{"formula": "chlorinated rutile TiO2(110), with 2.6 terminal Cl and 2.6 bridging Cl per nm²", "case": "C atom (bonded to 3 H and C) of intact adsorbed EtOH, coverage 0.87 per nm²", "xc": "r2SCAN ΔSCF on r2SCAN+rVV10 geometries", "remark": "its lab check passed, but had no case like this", "C 1s BE (vs. E_vac of the adsorbate-free surface, one-point calibration to experiment) [eV]": 290.81}
{"formula": "diffusion of the Si vacancy along the coincidence interface of Si-terminated CoSi2(111) with Ru(0001)", "case": "commensurate 7:13 supercell, rotated 5.2°, with Ru strained 2%/2%", "xc": "RPBE", "remark": "the same calculation in r2SCAN missed its lab check; an idealized interface", "migration barrier in the easiest direction minus the bulk's, plus the segregation energy [eV]": -0.81}
{"formula": "Ta at the Σ9 symmetric tilt GB in fcc Ir with boundary plane (221) and tilt axis [1-10]", "case": "solute concentration per unit boundary area: 1.13 nm⁻²", "xc": "r²SCAN", "remark": "this method missed its lab check", "segregation energy at the most stable site, relative to the most stable site in bulk Ir (negative = bound) [eV]": -0.27}
{"formula": "tetragonal polymorph of HfO2 (P42/nmc) with 6.25% of its cation sites taken by Mg and 6.25% by Mo", "case": "fully relaxed Hf28Mg2Mo2O64 supercell, one special quasi-random structure", "xc": "GGA-PBEsol", "remark": "the same calculation in r2SCAN+rVV10 missed its lab check; the tetragonal cell is distorted, and is tetragonal only on average", "one third of the trace of the static dielectric tensor at fixed strain": 33.0, "lowest principal static κ at fixed strain": 22.1, "intermediate principal component of the static permittivity tensor (clamped)": 31.0, "highest principal component of the static clamped-strain permittivity": 46.0}
{"formula": "the reaction Co(tmeda)Cl2* → Co(CH3N(CH2)CH2CH2N(CH3)CH3)Cl2* + H* on Co/Si-terminated CoSi(100) precovered with 6.4 Cl per nm²", "case": "1.56 nm² cell, tmeda: tetramethylethylenediamine", "xc": "RPBE//rev-vdW-DF2", "remark": "the barrier may be too low, as DFT didn't follow the whole path; the clean surface was searched harder than the layer; it binds differently on the clean surface", "TS energy shift, covered minus clean surface, gas-referenced [eV]": 2.72}
{"formula": "substitutional Sc impurity at a lattice site 5.2 Å beneath the (110) surface of Rh", "xc": "rev-vdW-DF2", "remark": "run without spin, though it may be magnetic", "vertical offset of Sc above the highest atoms of the clean substrate [Å]": -5.26, "off-site displacement of Sc [Å]": 0.03, "r(Sc–nearest Rh) [Å]": 2.66, "Bader effective charge of Sc [e]": 1.43, "Δr_max (host atoms) [Å]": 0.08}
{"formula": "gaseous SnCl3(OSiMe3)", "case": "name: trichloro(trimethylsiloxo)tin", "xc": "binary-encounter-Bethe (BEB) theory on G0W0 levels//ωB97X-D3(BJ)", "remark": "not checked against measurements", "E(σ_max) for electron-impact ionization [eV]": 70}
{"formula": "diamond(111), with one H on each top C atom", "case": "etch step (*C)3CH + CH3(g) → (*C)3C• + CH4(g) (CH3• taking H), 0.88 nm² cell", "xc": "RPBE//r2SCAN+rVV10", "remark": "r2SCAN+rVV10 missed its lab check on barriers; semilocal DFT tends to lower or remove radicals' barriers", "activation energy from the adsorbed state [eV]": 0.46, "ΔETS vs. isolated reactants [eV]": 0.48, "backward barrier from the surface-bound products [eV]": 0.88}
{"formula": "reaction TiCpCl3* → TiCl3* + (Cp)* on Al-terminated Al3Ti(110) precovered with 7.1 CH3 per nm²", "case": "lateral cell area: 1.4 nm²", "xc": "r2SCAN+rVV10//rev-vdW-DF2", "remark": "the same calculation in rev-vdW-DF2 missed its lab check on clean surfaces' barriers; the layer has a lower arrangement that the search missed; the program warned about an electronic state; the layer rearranges into a lower form than its reference; the search may have missed a lower arrangement of the layer; the layer is metastable; only an estimate, as no saddle converged; it binds differently on the clean surface; the clean surface's value is doubtful", "TS energy shift, covered minus clean surface, gas-referenced [eV]": 3.39}
{"formula": "wet-chemical scission of the aluminum silicate model compound SiF3–OAl(OH)2(H2O) at its Si–O linkage by F⁻ in aqueous medium", "case": "3 additional explicit water molecules, 1 M etchant, associative mechanism", "xc": "ωB97M-V/SMD//B3LYP-D4", "remark": "this method missed its lab check; includes the metal's uptake of water; the metal may hold too few waters; forms with a further bridge, which can be much lower, were left out", "Eel(INT3, adduct) − Eel(separated reactants) [kJ mol⁻¹]": -118.6, "electronic energy of TS4 (H transfer) relative to the separated reactants [kJ mol⁻¹]": -108.8, "electronic energy of INT4 (adduct) relative to the separated reactants [kJ mol⁻¹]": -113.9, "electronic energy of the fifth transition state (Si–O bond breaking) relative to the isolated reactants [kJ mol⁻¹]": -84.9, "electronic energy of the product complex relative to the isolated reactants [kJ mol⁻¹]": -101.9}
{"formula": "bare (001) surface of monoclinic HfO2", "case": "Cl atom (bonded to Al) of intact adsorbed AlCl3, surface concentration Γ = 0.95 nm⁻²", "xc": "PBEsol ΔSCF on r2SCAN+rVV10 geometries", "remark": "its lab check passed, but had no case like this; the surface is metastable, as it has a lower form; at best metastable, as a reacted form is lower", "Cl 2p3/2 BE (vs. E_vac of the adsorbate-free surface, one-point calibration to experiment) [eV]": 203.58}
{"formula": "α-cristobalite SiO2(101) with 4.9 single Si-OH groups per nm²", "case": "reaction O-Co(EtCp)* + H2O → O-Co(OH)* + EtCpH (co-reactant's ligand exchange; following O-H* + Co(EtCp)2 → O-Co(EtCp)* + EtCpH; the grafted Co is bonded to one O and one OH of the surface), lateral cell area of 1.63 nm²", "xc": "rev-vdW-DF2//r2SCAN+rVV10", "remark": "r2SCAN+rVV10 missed its lab check on barriers; a spin crossing wasn't calculated; its electronic state is in doubt", "activation energy from the adsorbed state [eV]": 1.56, "ΔE‡_overall, largest rise from any state to a subsequent one, desorption step included [eV]": 2.02}
{"formula": "amorphous In-Ga-Zn-O (In:Ga:Zn = 10:1:1)", "case": "In atom (bonded to 6 O; 3.90 Å from the defect) at an O vacancy (charge 0; the missing O was bonded to 2 In and 1 Ga; nearest metals Ga at 1.5 Å, In at 1.6 Å, In at 2.3 Å, In at 3.2 Å and In at 3.5 Å)", "xc": "r²SCAN", "remark": "not checked against measurements; a learned potential made the glass; with the core hole its sign may differ", "initial-state ΔBE(In 1s) vs. the In mean in the defect-free film [eV]": 0.30, "defect-induced initial-state shift in the In 1s binding energy of the same atom [eV]": 0.14}
{"formula": "layered hexagonal (held flat) Al0.75Sc0.25N with C on 2.08% of the anion sites and O on 2.08% of the anion sites", "case": "stress-free, one quasi-random Al36Sc12CN46O cell", "xc": "r²SCAN", "remark": "the same calculation in HSE06 missed its lab check", "theoretical Eg (counting any defect levels) [eV]": 1.88}
{"formula": "(001)Si/HfO2 structure", "case": "Hf atom (bonded to 7 O at 2.06 to 2.23 Å; bonded to the added O; 2.3 Å into the amorphous HfO2 from the interface) at a Si dangling bond (backed by three Si) with added O (charge -1; 0.1 Å into the amorphous HfO2 from the interface) in a stack", "xc": "r2SCAN ΔSCF on HSE06 geometries", "remark": "atoms' shifts narrowly missed their lab check; one small model of the interface; the frozen core made Hf's shifts 21% too large in test molecules", "ΔBE(Hf 4f) vs. the interior mean of defect-free amorphous HfO2 [eV]": -0.42}
{"formula": "reaction Al(C2H5)(Cp)* → Al(Cp)* + C2H5* on Al-terminated NiAl(100)", "xc": "rev-vdW-DF2", "transition-state Al–C bond length for the bond being broken [Å]": 3.56, "magnitude of the imaginary frequency at the transition state in the rigid-slab approximation [1/cm]": 163, "net charge on the adsorbate at the saddle point (Bader partitioning) [e]": -3.27, "ZPVE correction to the forward barrier height [eV]": -0.03}
{"formula": "a shorted capacitor of tetragonal (P4mm) PbTiO3 (001) between Ni-ended NiAl(001) electrodes", "case": "16 cation planes thick, ending in TiO2 below and PbO above, CsCl-type NiAl strained to fit the film, abrupt single-domain model, polarized away from the top interface, planes counted from the interface that the polarization points away from", "xc": "r2SCAN+rVV10", "remark": "not checked against measurements", "average Bader charge of the cations in cation plane 7 [e]": 1.44, "average Bader charge of the cations in cation plane 8 [e]": 2.31, "average Bader charge of the cations in cation plane 9 [e]": 1.44, "average Bader charge of the cations in cation plane 10 [e]": 2.31, "average Bader charge of the cations in cation plane 11 [e]": 1.44, "average Bader charge of the cations in cation plane 12 [e]": 2.31}
{"formula": "cubic RuTi", "sg": "Pm-3m", "case": "point defect Li_Ti", "xc": "PBEsol on r2SCAN geometries", "remark": "not checked against measurements; may not be converged with the cell's size", "solution energy of Li relative to bulk Li and bulk Ti [eV]": 1.52}
{"formula": "gas-phase dissociative ionization e⁻ + RhCp(NCMe) → RhCp + MeCN⁺ + 2 e⁻", "case": "NCMe: acetonitrile", "xc": "PBE0-D3(BJ)//ωB97X-D3(BJ)", "remark": "not checked against measurements", "thermochemical reaction threshold ΔE(0 K) [eV]": 13.37}
{"formula": "rhombohedral ZnInGaO4", "sg": "R3m", "case": "point defect As_In, ordered cell, neutral defect density 1e20 cm⁻³", "xc": "PBEsol (partly with r2SCAN force constants) + T-matrix and Boltzmann transport", "remark": "the same calculation in r2SCAN missed its lab check; the real, disordered material conducts heat much less well", "mean inverse phonon lifetime at 0.5 THz from defect-induced force-constant changes alone [ns⁻¹]": 0.014, "mean inverse phonon lifetime at 1 THz from defect-induced force-constant changes alone [ns⁻¹]": 0.38, "mean inverse phonon lifetime at 1.5 THz from defect-induced force-constant changes alone [ns⁻¹]": 48}
{"formula": "bare (-111) surface of monoclinic ZrO2", "case": "surface Zr atom (bonded to 6 O, and to O of the adsorbate; 1.4 Å below the adsorbate-free surface's top heavy atom; one of 2 alike) beside reacted dicobalt hexacarbonyl tert-butylacetylene (rearranged), surface concentration Γ = 0.75 nm⁻²", "xc": "r2SCAN ΔSCF on r2SCAN+rVV10 geometries", "remark": "its lab check passed, but had no case like this; its calibration, in a metal, may not carry over; other products may be lower; less sure for a transition metal in a compound", "Zr 3d5/2 BE (vs. E_vac of the adsorbate-free surface, one-point calibration to experiment) [eV]": 186.81}
{"formula": "the aqueous cleavage of the B-O bond of B(OH)2-OSi(OH)3 (a cluster model of borosilicate glass) by OH⁻", "case": "no further explicit waters, etchant at 1 mol/L, associative path", "xc": "r2SCAN-D4/SMD//B3LYP-D4", "remark": "this method missed its lab check; the change with temperature is unreliable; with so few waters the barrier may be far off", "log10 of the Eyring rate constant per bond (s⁻¹) at 80 °C and 1 M etchant": 4.9}
{"formula": "unpassivated θ-TaN(0001), Ta-terminated", "case": "ordered monolayer of the thiol C10H5F17S (R-SH → RS* + ½ H2, R = 1H,1H,2H,2H-perfluorodecyl), coverage 3.36 molecules nm⁻², 1 per surface cell", "xc": "rev-vdW-DF2", "remark": "this kind of calculation missed its lab check", "d_SAM (top uncoated-surface atom to top adsorbate atom, excl. H) [Å]": 13.4}
{"formula": "cubic SiC", "sg": "F-43m", "case": "C-site Si at the C core of the 90° Lomer dislocation, Burgers vector 1/2⟨110⟩, line along ⟨110⟩, glide plane (001), core structure: 5/7 ring, one defect per 12.3 Å of line", "xc": "dielectric-dependent r2SCAN hybrid on r2SCAN geometries", "remark": "the same calculation in r2SCAN missed its lab check in Si; the crystal between the cell's cores is strongly sheared", "defect–dislocation interaction energy at defect charge q = 0, with attraction counted as positive [eV]": 2.23}